First-principles data

2H-WSe2 (space group P6_3/mmc), V_W-O_Se, 2H polytype, at the measured lattice, charge -3, Cs symmetry / HSE / mean distance from O to 2 W neighbours (for the defect's O): 1.939 Å